Hf3 O4 (P-6m2, no. 187)
functional: DFT (r2SCAN)
formation enthalpy: -2.94 eV/atom

C3 Ca1 Zr5 (P1, no. 1)
functional: DFT (r2SCAN)
theoretical density: 5.37 g/cm^3
ΔE vs. competing phases: 64 meV atom⁻¹
cohesive energy per atom: 6.61 eV/atom
density of states at the Fermi energy: 0.36 per eV per atom

Mn1 O5 Ru1 Sr1 (C2, no. 5)
functional: DFT (r2SCAN)
magnetization M: 0.00 μB/atom

La5 Rh3 Se2 (P-3m1, no. 164), (10-12) surface plane
functional: DFT (r2SCAN)
surface energy γ: 0.75 J/m^2

MgSO3·5H2O (P1)
functional: hybrid DFT (HSE06)
computed bandgap energy: 6.54 eV

Co1 Ga2 Se3 (P3m1, no. 156)
functional: r2SCAN+rVV10
formation enthalpy: -0.42 eV/atom

C6 Fe2 Mn1 Y3 (Amm2, no. 38)
functional: DFT (r2SCAN)
K_0: 152 GPa

Ge3 N3 Y1 (P6322, no. 182)
functional: DFT (r2SCAN)
theoretical density: 4.94 g/cm^3
ΔE vs. competing phases: 224 meV atom⁻¹
cohesive energy per atom: 4.72 eV/atom